DFT results

Task: estimate the r²SCAN result for YRhIr2B (P4/mmm).
Answer: Ir–B nearest-neighbor distance 2.09 Å, Rh–B nearest-neighbor distance 2.11 Å and Y–Rh nearest-neighbor distance 2.95 Å

Task: estimate the r²SCAN result for HfCo<sub>4</sub>P<sub>2</sub> (P4<sub>2</sub>/mnm).
Answer: calculated band-gap energy 0.00 eV

Task: estimate the r²SCAN result for PrZnSn (P6<sub>3</sub>/mmc).
Answer: DOS at the Fermi level (SOC included) 0.19 per eV per atom

Task: estimate the r²SCAN shifted to the HSE06 gap result for CaMg<sub>2</sub>AsN (P4/mmm).
Answer: index of refraction at 589 nm for light polarized perpendicular to the c-axis 3.23 and index of refraction along c at a wavelength of 589 nm 3.41

Task: estimate the r²SCAN result for FrPH<sub>4</sub> (Cmcm).
Answer: volume per atom 22.9 Å^3/atom

Q: What does HSE give for Sr<sub>2</sub>CoPdO<sub>6</sub> (P-1)?
A: The calculated band-gap energy is 0.79 eV.

Q: What does r²SCAN give for Y2RhGeSi (C2/m)?
A: The Y 4d partial density of states at the Fermi level per eV per Y atom is 0.55, the Rh 4d partial density of states at the Fermi level per eV per Rh atom is 0.45, the Ge 4s partial density of states at the Fermi level per eV per Ge atom is 0.013, the Ge 4p partial density of states at the Fermi level per eV per Ge atom is 0.18 and the Si 3p partial density of states at the Fermi level per eV per Si atom is 0.26.

Q: What does r²SCAN give for RhPt9Sn2 (P4/mmm)?
A: The nearest-neighbour spacing d(Pt–Pt) is 2.78 Å, the Rh–Pt nearest-neighbor distance is 2.78 Å and the Pt–Sn nearest-neighbor distance is 2.82 Å.

Task: estimate the r²SCAN result for Mg5PdAu2Sn2 (P4/mbm).
Answer: ε<sub>2</sub>^inter(3 eV) 7.0 and ε<sub>2</sub>^inter(5 eV) 3.1

Q: What does r²SCAN give for Mg<sub>4</sub>Pt<sub>15</sub>In (P4/mmm)?
A: The ε<sub>2</sub>^inter(0.5 eV) is 54, the ε<sub>2</sub>^inter(0.75 eV) is 35, the ε<sub>2</sub>^inter(1 eV) is 33, the ε<sub>2</sub>^inter(1.25 eV) is 35, the ε<sub>2</sub>^inter(1.5 eV) is 31 and the ε<sub>2</sub>^inter(2 eV) is 29.

Task: estimate the r²SCAN result for Sc<sub>4</sub>Mg<sub>3</sub>Ru (P4/mmm).
Answer: unscreened plasma energy of the conduction electrons 3.24 eV, minimum Drude plasma frequency over polarization directions 2.43 eV, energy of the lowest plasmon mode 12.06 eV, LSPR quality factor −ε′/ε″ (λ = 633 nm) 0.22, total solar absorptance of an opaque surface 42 % and VLT (10 nm film) 31 %

Q: What does r²SCAN+rVV10 give for Sc<sub>2</sub>SnSe<sub>4</sub> (Fd-3m)?
A: The m*<sub>DOS</sub> (electrons) is 1.1 m₀, the effective DOS N<sub>c</sub> (T = 300 K) is 3.1e+19 cm^-3, the CB1–CB2 separation is 0.00 eV, the hole eff. mass is 0.58 m₀, the hole DOS effective mass is 3.5 m₀ and the effective valence band density of states (300 K) is 1.7e+20 cm^-3.